Computed values

Task: estimate the DFT-r2SCAN result for Li incorporated on the Au sublattice (Li<sub>Au</sub>) in tetragonal intermetallic Zr<sub>3</sub>Au (space group P4/mmm, #123) (1 in 8).
Answer: electronic DOS in a window of about ±0.4 eV centered on the Fermi energy 0.817 states/eV per atom

Q: What does r²SCAN+SOC give for Ge incorporated on the C sublattice (Ge<sub>C</sub>) (site 3 of 3) in rhombohedral C<sub>3</sub>NTa<sub>6</sub> (space group R3, #146) (1 in 12)?
A: The substitution energy is 4.47 eV.

Task: estimate the DFT-HSE06 result for the tetragonal H<sub>2</sub>Sr<sub>2</sub>Te(100) surface (space group I4/mmm, #139) (6.2 Å film) (remark: doubtful: the run may have ended in a false, metastable or unconverged electronic or spin state).
Answer: calculated bandgap energy 1.07 eV

Task: estimate the DFT-r2SCAN result for monoclinic Li<sub>2</sub>Na<sub>2</sub>Nb<sub>3</sub>TaTe<sub>8</sub> (space group Cm, #8).
Answer: atomic volume 24.1 Å³/atom

Task: estimate the DFT-r2SCAN result for a neutral native Sr interstitial (Sr<sub>i</sub>) in tetragonal intermetallic Sr<sub>3</sub>Mg<sub>4</sub>Y (space group P4/mmm, #123) (32-atom cell) (remark: doubtful: the result may have an error that comes from the set-up or the analysis).
Answer: largest atomic shift in the host crystal 2.506 Å

Task: estimate the mBEEF result for trigonal AsLa<sub>3</sub>Mg<sub>6</sub>P<sub>8</sub>Zn<sub>3</sub> (space group P321, #150) (far pair).
Answer: calculated maximum bandgap in the neighbourhood of the Fermi energy 1.056 eV and calculated E<sub>gap</sub> (HOMO-LUMO) 1.056 eV

Q: What does optPBE-vdW give for a neutral vacant Sr site (Va<sub>Sr</sub>) (site 1 of 2) in rhombohedral Sr<sub>2</sub>NiGe (strontium nickel germanide) (space group R3m, #160) (28-atom cell, from the pure elements) (remark: doubtful: it includes the strain energy of another functional's geometry)?
A: The formation enthalpy is 2.04 eV.

Q: What does DFT-HSE06 give for a (010) slab of intermetallic CaMg<sub>2</sub>Cu<sub>2</sub> (about 9 Å thick (on the ordered crystal's own axes), with Hg for the outermost Mg)?
A: The electronic DOS in a window of about ±0.2 eV centered on the Fermi energy is 0.428 states/eV per atom.

Task: estimate the DFT-r2SCAN result for the (11-20) surface of RbHS (space group R3m) (15.5 Å film).
Answer: E<sub>vac</sub> − E<sub>VBM</sub> 4.82 eV

Task: estimate the DFT-HSE06 result for Cd substituting for Hg in Cu2HgGeSe2Te2 (space group C2) (1 in 4).
Answer: substitution energy -0.71 eV

Task: estimate the TASK result for a (110)-oriented surface of monoclinic Li<sub>2</sub>CaI<sub>4</sub> (lithium calcium iodide) (space group C2/m, #12) (8.6 Å film).
Answer: E<sub>vac</sub> − E<sub>VBM</sub> 6.92 eV

Q: What does DFT-r2SCAN give for Li substituting for Cu in T′-La2CuO4 (space group I4/mmm) (1 in 5) (remark: doubtful: the average over energy may be far from the value at the Fermi level itself, and can even change the other way)?
A: The electronic DOS in a window of about ±0.4 eV centered on the Fermi energy is 0.223 states/eV per atom.

Q: What does mBEEF give for rhombohedral GeNi<sub>3</sub>PtSi<sub>3</sub> (space group R3, #146)?
A: The electronic DOS in a window of about ±0.4 eV centered on the Fermi energy is 0.378 states/eV per atom.

Task: estimate the optB88-vdW result for a neutral In-on-Ag antisite (In<sub>Ag</sub>) in cubic intermetallic AgIn<sub>2</sub> (space group Fm-3m, #225) (24-atom cell, In-rich) (remark: doubtful).
Answer: formation enthalpy 0.33 eV

Q: What does DFT-r2SCAN give for a (100)-oriented surface of tetragonal LaZrSi (lanthanum zirconium silicide) (space group P4/nmm, #129) (10.6 Å film)?
A: The work function Φ is 3.18 eV.

Q: What does N12 give for a (110)-oriented surface of orthorhombic RbAlS<sub>2</sub> (rubidium aluminum sulfide) (space group Ama2, #40) (5.2 Å film) (remark: doubtful: it includes the strain energy of another functional's geometry)?
A: The surface formation energy is 0.45 J/m2.

Q: What does DFT-r2SCAN give for La2RhSn4 (space group Amm2)?
A: The atomic volume is 27.1 Å³/atom.

Task: estimate the mBEEF result for the (10-10) surface of NiAs-type NbS (space group P63/mmc) (11.3 Å film) (remark: doubtful: it includes the strain energy of another functional's geometry).
Answer: surface formation energy 0.60 J/m2

Task: estimate the GW (G0W0@r²SCAN) result for monoclinic Se<sub>2</sub>TeY<sub>2</sub> (space group C2/m, #12).
Answer: calculated bandgap energy 1.79 eV

Q: What does mBEEF give for a neutral In-on-Al antisite (In<sub>Al</sub>) (site 2 of 2) in tetragonal In<sub>2</sub>Al<sub>3</sub>P<sub>5</sub> (indium aluminum phosphide) (space group I-4m2, #119) (30-atom cell, from the pure elements)?
A: The formation enthalpy is 0.91 eV.

Task: estimate the DFT-HSE06 result for a neutral Ni-on-Si antisite (Ni<sub>Si</sub>) in hexagonal ScNi<sub>2</sub>Si (scandium nickel silicide) (space group P6<sub>3</sub>/mmc, #194) (32-atom cell, from the pure elements) (remark: doubtful: it includes the strain energy of another functional's geometry).
Answer: formation enthalpy 2.66 eV

Task: estimate the HISS result for monoclinic Al<sub>3</sub>In<sub>3</sub>P<sub>5</sub>Sb (space group Cm, #8).
Answer: calculated maximum bandgap in the neighbourhood of the Fermi energy 1.913 eV and calculated E<sub>gap</sub> (HOMO-LUMO) 1.913 eV

Task: estimate the PET-OMAD-S (machine-learned potential) result for the orthorhombic intermetallic Sc<sub>3</sub>Rh(010) surface (space group Pnma, #62) (8.4 Å film).
Answer: surface formation energy 1.22 J/m2

Task: estimate the optPBE-vdW result for Sn incorporated on the Si sublattice (Sn<sub>Si</sub>) (site 2 of 3) in trigonal CoSi<sub>4</sub> (cobalt silicide) (space group P3<sub>1</sub>21, #152) (1 in 24).
Answer: electronic DOS in a window of about ±0.4 eV centered on the Fermi energy 0.230 states/eV per atom

Q: What does mBEEF give for the (010) surface of Fr2Zn2Te3 (space group C2/m) (8.9 Å film) (remark: doubtful: it includes the strain energy of another functional's geometry)?
A: The surface formation energy is 0.10 J/m2.

Task: estimate the DFT-HSE06 result for the (010) surface of PdNiSn4 (space group P21/c) (7.0 Å film) (remark: doubtful: the cells may differ in a second way, such as a distortion that only some of them made, so their differences needn't come from the stated change).
Answer: electronic DOS in a window of about ±0.2 eV centered on the Fermi energy 0.200 states/eV per atom

Task: estimate the DFT-PBEsol result for a (001) slab of intermetallic MoPt<sub>6</sub>Ni<sub>5</sub> (about 11 Å thick ({110} on the underlying tetragonal axes), with Pd for the outermost Ni).
Answer: work function Φ 5.26 eV

Q: What does DD-PBE0 give for a neutral Ba-on-Zr antisite (Ba<sub>Zr</sub>) in monoclinic BaO<sub>5</sub>SiZr (space group C2/c, #15) (32-atom cell)?
A: The calculated maximum bandgap in the neighbourhood of the Fermi energy is 3.203 eV, the calculated E<sub>gap</sub> (HOMO-LUMO) is 2.893 eV, the total magnetic moment per cell is 2 Bohr magnetons and the largest atomic spin magnetic moment is 0.585 Bohr magnetons.

Q: What does DFT-PBEsol give for the tetragonal Al<sub>5</sub>PSb<sub>4</sub>(100) surface (space group I-4, #82) (19.0 Å film)?
A: The E<sub>vac</sub> − E<sub>VBM</sub> is 4.75 eV.

Task: estimate the DFT-r2SCAN result for monoclinic Hf<sub>2</sub>TiN<sub>3</sub> (hafnium titanium nitride) (space group P2<sub>1</sub>/m, #11).
Answer: electronic DOS in a window of about ±0.4 eV centered on the Fermi energy 0.345 states/eV per atom

Task: estimate the DFT-PBEsol result for a neutral W-on-Mo antisite (W<sub>Mo</sub>) in tetragonal intermetallic W<sub>4</sub>Mo (space group I4/m, #87) (25-atom cell, W-rich).
Answer: formation enthalpy 0.01 eV

Q: What does DFT-PBEsol give for a neutral vacant Ni site (Va<sub>Ni</sub>) (11-fold site) in orthorhombic intermetallic LaPdNi<sub>4</sub> (space group Cmmm, #65) (36-atom cell)?
A: The electronic DOS in a window of about ±0.4 eV centered on the Fermi energy is 1.226 states/eV per atom, the spin polarisation of the electronic states near the Fermi level is -19.66 %, the total magnetic moment per cell is 4.928 Bohr magnetons and the largest atomic spin magnetic moment is 0.265 Bohr magnetons.